Relaxed structures from a DFT study of these cases:
- H2 adsorbed on β-Si3N4(0001) with 6.0 OH and 6.0 NH per nm², carrying the product of Ru(chd)(CO)3 → Ru(chd)(CO)2* + CO
- the reaction Ru(chd)(CO)2* + H2 → Ru(chd)(CO)2(H2) (which leaves the surface) on β-Si3N4(0001) with 6.0 OH and 6.0 NH per nm², carrying the product of Ru(chd)(CO)3 → Ru(chd)(CO)2* + CO
- the reaction Ru(chd)(CO)2* + H2 → RuH(CO)2(chd·H)* (and then RuC8H10O2 leaves to the gas) on β-Si3N4(0001) with 6.0 OH and 6.0 NH per nm², carrying the product of Ru(chd)(CO)3 → Ru(chd)(CO)2* + CO
- the reaction Ru(chd)(CO)2* + H2 → Ru(chd)(CO)(H2)* + CO on β-Si3N4(0001) with 6.0 OH and 6.0 NH per nm², carrying the product of Ru(chd)(CO)3 → Ru(chd)(CO)2* + CO

They can include metastable forms and reference structures, such as a clean host or a free molecule. Learned potentials proposed many of the starting structures, and made any amorphous part.

A slab (C8H46N60O11RuSi45), relaxed in r2SCAN+rVV10 with the first 60 atoms held:
171
Lattice="13.1581 0 0 -6.5791 11.3953 0 0 0 30" pbc="T T F"
H 10.907 0.976 6
H 6.859 1.361 6
H 1.971 1.461 6
H 4.328 4.775 6
H 0.28 5.159 6
H 8.55 5.26 6
H -2.251 8.573 6
H 6.859 8.958 6
H 1.971 9.058 6
H 4.546 1.866 6.36
H -0.657 2.727 6.36
H 9.268 3.005 6.359
H -2.033 5.664 6.36
H 5.922 6.525 6.36
H 2.69 6.803 6.359
H 4.546 9.463 6.36
H -0.657 10.323 6.36
H -3.89 10.602 6.359
N 8.772 0 7.197
Si 10.487 0.212 7.197
Si 7.731 1.378 7.197
Si 1.52 2.207 7.197
N -0.203 2.392 7.197
N 4.609 2.426 7.197
N 8.752 2.779 7.197
N 2.193 3.798 7.197
Si 3.908 4.011 7.197
Si 1.152 5.177 7.197
Si 8.099 6.006 7.197
N -1.97 6.225 7.197
N 6.376 6.19 7.197
N 2.173 6.577 7.197
N -4.386 7.597 7.197
Si -2.672 7.809 7.197
Si 7.731 8.975 7.197
Si 1.52 9.804 7.197
N -0.203 9.989 7.197
N 4.609 10.023 7.197
N -4.406 10.375 7.197
N 4.386 0 8.649
N 10.985 1.02 8.649
N 1.97 1.372 8.649
N 6.782 1.406 8.649
Si 5.059 1.591 8.649
Si -1.152 2.42 8.649
Si 9.251 3.586 8.649
N -2.193 3.798 8.649
N 4.406 4.818 8.649
N 0.203 5.205 8.649
N 8.549 5.171 8.649
Si -1.52 5.39 8.649
Si 5.427 6.218 8.649
Si 2.672 7.384 8.649
N 4.386 7.597 8.649
N -2.173 8.617 8.649
N 1.97 8.969 8.649
N 6.782 9.003 8.649
Si 5.059 9.188 8.649
Si -1.152 10.017 8.649
Si -3.908 11.183 8.649
N 8.772 0.001 10.126
Si 10.495 0.196 10.101
Si 7.741 1.392 10.097
Si 1.503 2.209 10.096
N -0.222 2.393 10.102
N 4.613 2.41 10.104
N 8.764 2.792 10.098
N 2.191 3.797 10.111
Si 3.909 3.999 10.099
Si 1.161 5.189 10.096
Si 8.086 6.01 10.097
N -1.963 6.21 10.099
N 6.359 6.189 10.102
N 2.187 6.589 10.1
N -4.385 7.6 10.113
Si -2.666 7.796 10.097
Si 7.74 8.987 10.098
Si 1.506 9.806 10.099
N -0.22 9.999 10.1
N 4.611 10.001 10.101
N -4.391 10.387 10.1
N 1.944 1.374 11.546
N 0.22 5.226 11.545
N 8.544 5.185 11.542
N -2.16 8.595 11.546
N 6.799 9.021 11.547
N 10.995 0.99 11.553
N 6.799 1.426 11.554
Si 5.077 1.592 11.567
Si -1.167 2.403 11.567
Si 9.252 3.614 11.555
N 4.408 4.789 11.553
Si -1.498 5.389 11.563
Si 5.423 6.191 11.574
Si 2.668 7.398 11.565
N 1.943 8.97 11.551
Si 5.079 9.173 11.563
Si -1.167 10.005 11.56
Si -3.919 11.198 11.565
N 4.384 0.006 11.672
N -2.187 3.801 11.656
N 4.389 7.585 11.665
N 8.77 2.731 12.94
Si 10.478 0.214 13.021
Si 7.762 1.369 12.997
Si 1.528 2.215 13.009
N -0.174 2.408 12.975
N 4.592 2.449 13.006
Si 3.887 4.03 13.023
Si 1.15 5.151 13.01
Si 8.127 6.011 13.016
N -1.999 6.247 12.97
N 6.432 6.175 12.958
N 2.17 6.533 12.971
Si -2.685 7.819 13.013
Si 7.727 8.945 13.016
Si 1.538 9.811 13.015
N -0.165 10.023 12.965
N 4.56 10.031 12.959
N -4.409 10.329 12.969
N 2.189 3.789 13.105
N -4.378 7.598 13.125
N 2.193 11.393 13.163
H 4.054 1.833 13.62
H -0.482 3.112 13.647
H -2.456 5.628 13.641
H 2.935 6.445 13.64
H -3.638 10.232 13.63
H -0.482 10.726 13.631
H 9.478 2.738 13.67
H 6.052 6.722 13.725
H 4.143 9.411 13.65
H 5.953 1.97 14.065
H 1.883 0.44 14.237
H 1.856 8.029 14.247
H -1.301 8.986 14.231
O 10.942 1.04 14.344
O 2.076 1.39 14.308
O 6.733 1.407 14.297
H 11.85 1.374 14.286
O 4.212 4.93 14.335
O 0.185 5.093 14.323
O 8.703 5.243 14.332
H -0.541 5.733 14.284
O -2.223 8.695 14.314
O 6.771 8.903 14.335
O 2.037 8.98 14.329
H 6.064 9.563 14.322
H 8.377 4.351 14.512
H 5.075 4.96 14.762
H 4.563 10.254 16.112
C 9.227 2.796 16.228
H 2.029 10.797 16.189
O 10.297 3.218 16.34
H 4.831 9.593 16.325
Ru 7.487 2.122 16.405
C 6.65 3.782 16.352
O 6.184 4.848 16.36
H -0.419 10.942 16.568
C 8.255 0.073 16.966
C 6.851 0.135 17.166
H 10.181 0.536 17.772
C 6.365 1.163 18.003
C 9.188 0.278 18.144
H 5.307 1.323 18.167
C 7.417 2.02 18.52
H 2.719 10.723 18.68
H 7.09 2.911 19.048
C 8.663 1.372 19.087
H 9.423 2.14 19.244
H 8.432 0.958 20.076

A slab (C8H46N60O11RuSi45), relaxed in r2SCAN+rVV10 with the first 60 atoms held:
171
Lattice="13.1581 0 0 -6.5791 11.3953 0 0 0 30" pbc="T T F"
H 10.907 0.976 6
H 6.859 1.361 6
H 1.971 1.461 6
H 4.328 4.775 6
H 0.28 5.159 6
H 8.55 5.26 6
H -2.251 8.573 6
H 6.859 8.958 6
H 1.971 9.058 6
H 4.546 1.866 6.36
H -0.657 2.727 6.36
H 9.268 3.005 6.359
H -2.033 5.664 6.36
H 5.922 6.525 6.36
H 2.69 6.803 6.359
H 4.546 9.463 6.36
H -0.657 10.323 6.36
H -3.89 10.602 6.359
N 8.772 0 7.197
Si 10.487 0.212 7.197
Si 7.731 1.378 7.197
Si 1.52 2.207 7.197
N -0.203 2.392 7.197
N 4.609 2.426 7.197
N 8.752 2.779 7.197
N 2.193 3.798 7.197
Si 3.908 4.011 7.197
Si 1.152 5.177 7.197
Si 8.099 6.006 7.197
N -1.97 6.225 7.197
N 6.376 6.19 7.197
N 2.173 6.577 7.197
N -4.386 7.597 7.197
Si -2.672 7.809 7.197
Si 7.731 8.975 7.197
Si 1.52 9.804 7.197
N -0.203 9.989 7.197
N 4.609 10.023 7.197
N -4.406 10.375 7.197
N 4.386 0 8.649
N 10.985 1.02 8.649
N 1.97 1.372 8.649
N 6.782 1.406 8.649
Si 5.059 1.591 8.649
Si -1.152 2.42 8.649
Si 9.251 3.586 8.649
N -2.193 3.798 8.649
N 4.406 4.818 8.649
N 0.203 5.205 8.649
N 8.549 5.171 8.649
Si -1.52 5.39 8.649
Si 5.427 6.218 8.649
Si 2.672 7.384 8.649
N 4.386 7.597 8.649
N -2.173 8.617 8.649
N 1.97 8.969 8.649
N 6.782 9.003 8.649
Si 5.059 9.188 8.649
Si -1.152 10.017 8.649
Si -3.908 11.183 8.649
N 8.772 0.003 10.122
Si 10.494 0.199 10.098
Si 7.741 1.392 10.093
Si 1.507 2.209 10.098
N -0.22 2.398 10.1
N 4.61 2.405 10.102
N 8.769 2.789 10.098
N 2.194 3.799 10.119
Si 3.914 3.996 10.099
Si 1.162 5.19 10.098
Si 8.082 6.008 10.096
N -1.964 6.209 10.104
N 6.356 6.193 10.101
N 2.186 6.591 10.101
N 8.77 7.595 10.111
Si -2.669 7.797 10.099
Si 7.739 8.986 10.096
Si 1.506 9.807 10.098
N -0.22 9.99 10.102
N 4.614 10.007 10.1
N -4.394 10.387 10.099
N 10.997 1 11.549
N 1.947 1.374 11.549
N 6.797 1.432 11.543
N 8.521 5.169 11.544
N 1.965 8.984 11.546
N 6.797 9.021 11.544
Si 5.072 1.575 11.561
Si -1.161 2.411 11.564
Si 9.25 3.606 11.558
N 4.421 4.785 11.553
N 0.223 5.223 11.55
Si -1.495 5.395 11.571
Si 5.413 6.2 11.566
Si 2.666 7.406 11.566
N -2.178 8.593 11.552
Si 5.078 9.183 11.563
Si -1.16 9.989 11.571
Si -3.915 11.194 11.566
N -2.189 3.806 11.668
N 4.388 7.595 11.666
N -2.193 11.385 11.666
N -0.143 9.987 12.947
Si 10.48 0.223 13.016
Si 7.743 1.35 12.99
Si 1.538 2.212 13.016
N -0.166 2.417 12.973
N 4.574 2.431 12.983
N 8.766 2.727 12.961
Si 3.895 4.017 13.022
Si 1.16 5.154 13.015
Si 8.113 6.01 13.008
N 6.409 6.205 12.973
N -1.995 6.255 12.987
N 2.174 6.531 12.964
Si -2.693 7.824 13.023
Si 7.728 8.947 13.009
Si 1.547 9.811 13.018
N 4.578 10.047 12.967
N -4.412 10.327 12.969
N 2.199 3.792 13.137
N 8.764 7.586 13.108
N 8.781 0.004 13.157
H 4.071 1.814 13.626
H 9.546 2.629 13.611
H -0.46 3.141 13.63
H -2.469 5.632 13.642
H 6.108 6.919 13.636
H 4.131 9.429 13.644
H -3.655 10.255 13.649
H 2.924 6.477 13.652
H -0.56 10.456 13.745
H 5.943 1.982 14.068
H 11.851 1.419 14.235
H 8.46 4.228 14.228
H 1.864 0.451 14.295
O 10.937 1.097 14.322
O 2.072 1.397 14.322
O 6.712 1.399 14.268
O 4.352 4.876 14.329
O 0.181 5.1 14.32
H 5.269 5.185 14.261
O 8.645 5.178 14.311
H -0.541 5.745 14.257
O -2.348 8.718 14.335
O 6.761 8.883 14.323
O 2.116 9.012 14.323
H 6.055 9.544 14.311
H 1.827 8.092 14.369
H -1.509 8.674 14.81
H 9.2 1.997 16.077
H 4.668 10.449 16.111
O -0.296 9.103 16.223
C -0.154 10.26 16.246
H 4.719 9.743 16.342
H 7.274 3.568 16.429
Ru 6.637 0.699 16.453
C 4.822 1.091 16.789
C 8.477 1.846 16.874
C 7.371 2.717 17.1
O 3.77 1.32 17.199
H 2.66 11.276 17.447
C 8.481 0.638 17.6
C 7.315 0.471 18.449
C 6.888 2.948 18.52
H 5.89 3.389 18.491
H 0.621 10.891 18.913
H 7.539 3.685 19.005
C 6.877 1.633 19.317
H 5.876 1.428 19.702
H 7.537 1.699 20.19

A slab (C8H44N60O11RuSi45), relaxed in r2SCAN+rVV10 with the first 60 atoms held:
169
Lattice="13.1581 0 0 -6.5791 11.3953 0 0 0 30" pbc="T T F"
H 10.907 0.976 6
H 6.859 1.361 6
H 1.971 1.461 6
H 4.328 4.775 6
H 0.28 5.159 6
H 8.55 5.26 6
H -2.251 8.573 6
H 6.859 8.958 6
H 1.971 9.058 6
H 4.546 1.866 6.36
H -0.657 2.727 6.36
H 9.268 3.005 6.359
H -2.033 5.664 6.36
H 5.922 6.525 6.36
H 2.69 6.803 6.359
H 4.546 9.463 6.36
H -0.657 10.323 6.36
H -3.89 10.602 6.359
N 8.772 0 7.197
Si 10.487 0.212 7.197
Si 7.731 1.378 7.197
Si 1.52 2.207 7.197
N -0.203 2.392 7.197
N 4.609 2.426 7.197
N 8.752 2.779 7.197
N 2.193 3.798 7.197
Si 3.908 4.011 7.197
Si 1.152 5.177 7.197
Si 8.099 6.006 7.197
N -1.97 6.225 7.197
N 6.376 6.19 7.197
N 2.173 6.577 7.197
N -4.386 7.597 7.197
Si -2.672 7.809 7.197
Si 7.731 8.975 7.197
Si 1.52 9.804 7.197
N -0.203 9.989 7.197
N 4.609 10.023 7.197
N -4.406 10.375 7.197
N 4.386 0 8.649
N 10.985 1.02 8.649
N 1.97 1.372 8.649
N 6.782 1.406 8.649
Si 5.059 1.591 8.649
Si -1.152 2.42 8.649
Si 9.251 3.586 8.649
N -2.193 3.798 8.649
N 4.406 4.818 8.649
N 0.203 5.205 8.649
N 8.549 5.171 8.649
Si -1.52 5.39 8.649
Si 5.427 6.218 8.649
Si 2.672 7.384 8.649
N 4.386 7.597 8.649
N -2.173 8.617 8.649
N 1.97 8.969 8.649
N 6.782 9.003 8.649
Si 5.059 9.188 8.649
Si -1.152 10.017 8.649
Si -3.908 11.183 8.649
N 8.771 0.002 10.121
Si 10.493 0.198 10.098
Si 7.739 1.391 10.096
Si 1.508 2.209 10.099
N -0.219 2.394 10.1
N 4.612 2.406 10.102
N 8.765 2.791 10.099
N 2.194 3.799 10.115
Si 3.914 3.997 10.097
Si 1.162 5.19 10.096
Si 8.083 6.008 10.098
N -1.967 6.207 10.099
N 6.358 6.197 10.099
N 2.186 6.591 10.1
N -4.387 7.596 10.117
Si -2.667 7.796 10.1
Si 7.74 8.988 10.099
Si 1.503 9.808 10.096
N -0.223 9.993 10.104
N 4.615 10.007 10.099
N -4.393 10.389 10.102
N 10.993 0.996 11.549
N 6.797 1.43 11.549
N 4.422 4.791 11.547
N 0.219 5.222 11.544
N 8.517 5.17 11.549
N 1.954 8.983 11.543
N 6.799 9.019 11.548
N 1.952 1.379 11.553
Si 5.072 1.58 11.563
Si -1.164 2.404 11.562
Si 9.246 3.606 11.559
Si -1.5 5.385 11.561
Si 5.414 6.207 11.562
Si 2.663 7.408 11.565
N -2.169 8.588 11.554
Si 5.081 9.185 11.564
Si -1.164 9.992 11.573
Si -3.916 11.197 11.572
N -2.192 3.797 11.659
N 4.385 7.599 11.663
N -2.192 11.389 11.669
Si 10.475 0.224 13.018
Si 7.741 1.354 13
Si 1.535 2.221 13.015
N -0.169 2.414 12.97
N 4.578 2.442 12.982
N 8.766 2.729 12.966
Si 3.89 4.025 13.013
Si 1.153 5.159 13.009
Si 8.111 6.013 13.017
N -2.01 6.236 12.966
N 6.406 6.218 12.972
N 2.166 6.537 12.962
Si -2.691 7.811 13.02
Si 7.732 8.955 13.018
Si 1.545 9.812 13.013
N -0.154 9.991 12.967
N 4.571 10.046 12.968
N -4.412 10.33 12.966
N 2.196 3.803 13.121
N 8.768 7.59 13.137
N 8.774 0.005 13.154
H 4.095 1.828 13.643
H 9.544 2.626 13.617
H -0.47 3.131 13.631
H -2.464 5.615 13.635
H 6.113 6.947 13.623
H 4.112 9.424 13.634
H 2.914 6.483 13.652
H -3.704 10.317 13.698
H -0.531 10.572 13.718
H 5.957 2.004 14.058
H 11.842 1.408 14.249
H 8.456 4.214 14.201
H 5.262 5.23 14.212
O 10.925 1.097 14.322
O 6.715 1.412 14.289
O 4.354 4.895 14.313
O 0.179 5.103 14.318
O 8.626 5.165 14.314
H -0.54 5.752 14.271
O 6.749 8.896 14.32
O 2.133 9.018 14.31
H 6.038 9.553 14.274
O 2.077 1.479 14.354
H 1.84 8.102 14.388
O -2.258 8.635 14.353
H -1.321 8.844 14.432
H 1.875 0.548 14.496
O -3.464 10.887 16.02
C -2.371 11.273 15.953
H 5.007 3.292 16.119
Ru 5.932 0.485 16.306
C 0.049 10.14 16.387
O 0.326 9.038 16.594
H 7.392 2.957 16.736
C 5.236 2.554 16.883
C 6.606 2.391 17.228
H 3.207 2.203 17.453
C 4.168 2.365 17.942
C 6.93 1.299 18.059
H 7.951 1.058 18.325
C 5.776 0.491 18.414
H 4.069 3.293 18.517
H 3.695 0.467 18.896
C 4.512 1.19 18.873
H -0.592 10.954 18.93
H 4.651 1.534 19.905

A slab (C8H44N60O11RuSi45), relaxed in r2SCAN+rVV10 with the first 60 atoms held:
169
Lattice="13.1581 0 0 -6.5791 11.3953 0 0 0 30" pbc="T T F"
H 10.907 0.976 6
H 6.859 1.361 6
H 1.971 1.461 6
H 4.328 4.775 6
H 0.28 5.159 6
H 8.55 5.26 6
H -2.251 8.573 6
H 6.859 8.958 6
H 1.971 9.058 6
H 4.546 1.866 6.36
H -0.657 2.727 6.36
H 9.268 3.005 6.359
H -2.033 5.664 6.36
H 5.922 6.525 6.36
H 2.69 6.803 6.359
H 4.546 9.463 6.36
H -0.657 10.323 6.36
H -3.89 10.602 6.359
N 8.772 0 7.197
Si 10.487 0.212 7.197
Si 7.731 1.378 7.197
Si 1.52 2.207 7.197
N -0.203 2.392 7.197
N 4.609 2.426 7.197
N 8.752 2.779 7.197
N 2.193 3.798 7.197
Si 3.908 4.011 7.197
Si 1.152 5.177 7.197
Si 8.099 6.006 7.197
N -1.97 6.225 7.197
N 6.376 6.19 7.197
N 2.173 6.577 7.197
N -4.386 7.597 7.197
Si -2.672 7.809 7.197
Si 7.731 8.975 7.197
Si 1.52 9.804 7.197
N -0.203 9.989 7.197
N 4.609 10.023 7.197
N -4.406 10.375 7.197
N 4.386 0 8.649
N 10.985 1.02 8.649
N 1.97 1.372 8.649
N 6.782 1.406 8.649
Si 5.059 1.591 8.649
Si -1.152 2.42 8.649
Si 9.251 3.586 8.649
N -2.193 3.798 8.649
N 4.406 4.818 8.649
N 0.203 5.205 8.649
N 8.549 5.171 8.649
Si -1.52 5.39 8.649
Si 5.427 6.218 8.649
Si 2.672 7.384 8.649
N 4.386 7.597 8.649
N -2.173 8.617 8.649
N 1.97 8.969 8.649
N 6.782 9.003 8.649
Si 5.059 9.188 8.649
Si -1.152 10.017 8.649
Si -3.908 11.183 8.649
N 8.772 0.001 10.125
Si 10.495 0.196 10.101
Si 7.741 1.392 10.097
Si 1.503 2.209 10.096
N -0.222 2.393 10.102
N 4.614 2.41 10.105
N 8.764 2.792 10.097
N 2.191 3.797 10.111
Si 3.909 3.999 10.099
Si 1.16 5.188 10.096
Si 8.086 6.01 10.098
N -1.963 6.21 10.099
N 6.359 6.189 10.102
N 2.187 6.588 10.099
N -4.385 7.6 10.113
Si -2.666 7.796 10.097
Si 7.74 8.987 10.098
Si 1.506 9.806 10.099
N -0.22 9.999 10.1
N 4.61 10.001 10.1
N -4.391 10.388 10.099
N 1.945 1.375 11.546
N 0.22 5.227 11.545
N 8.543 5.186 11.543
N -2.161 8.595 11.546
N 1.943 8.97 11.55
N 6.798 9.023 11.547
N 10.997 0.989 11.554
N 6.799 1.426 11.554
Si 5.078 1.591 11.567
Si -1.167 2.403 11.567
Si 9.252 3.614 11.555
N 4.409 4.789 11.553
Si -1.498 5.389 11.563
Si 5.423 6.191 11.574
Si 2.668 7.397 11.565
Si 5.078 9.172 11.562
Si -1.167 10.005 11.561
Si -3.918 11.198 11.564
N 4.384 0.006 11.671
N -2.187 3.801 11.655
N 4.389 7.585 11.665
N 8.771 2.731 12.938
Si 10.479 0.214 13.023
Si 7.762 1.368 12.997
Si 1.529 2.215 13.009
N -0.173 2.409 12.974
N 4.593 2.449 13.005
Si 3.888 4.029 13.023
Si 1.15 5.151 13.01
Si 8.126 6.012 13.017
N -2.001 6.247 12.97
N 6.431 6.176 12.959
N 2.171 6.532 12.971
Si -2.686 7.819 13.014
Si 7.726 8.947 13.017
Si 1.538 9.811 13.014
N -0.165 10.023 12.966
N 4.558 10.028 12.961
N -4.407 10.329 12.968
N 2.19 3.789 13.106
N -4.38 7.6 13.128
N 2.194 11.392 13.161
H 4.057 1.832 13.622
H -0.483 3.109 13.649
H -2.455 5.627 13.642
H 2.936 6.443 13.639
H 4.118 9.405 13.637
H -3.636 10.233 13.63
H -0.482 10.725 13.631
H 9.474 2.742 13.673
H 6.053 6.73 13.722
H 5.958 1.97 14.073
H 1.883 0.441 14.24
H 1.859 8.028 14.244
H -1.301 8.985 14.232
O 10.944 1.037 14.344
O 2.077 1.39 14.309
O 6.738 1.405 14.299
H 11.852 1.37 14.291
O 4.214 4.926 14.338
O 0.186 5.093 14.323
O 8.702 5.245 14.332
H -0.541 5.733 14.286
O -2.224 8.694 14.314
O 6.759 8.919 14.329
O 2.041 8.979 14.326
H 6.038 9.563 14.269
H 8.372 4.357 14.524
H 5.084 4.964 14.751
H 2.09 10.816 16.149
C 9.254 2.813 16.203
O 10.321 3.246 16.302
Ru 7.523 2.123 16.399
C 6.666 3.775 16.364
O 6.189 4.835 16.378
H -0.356 10.932 16.567
C 8.32 0.081 16.936
C 6.918 0.127 17.159
H 10.255 0.539 17.718
C 6.436 1.145 18.01
C 9.267 0.281 18.103
H 5.38 1.296 18.192
C 7.489 2.01 18.514
H 2.802 10.726 18.636
C 8.752 1.373 19.055
H 7.163 2.896 19.051
H 9.508 2.149 19.194
H 8.546 0.96 20.05
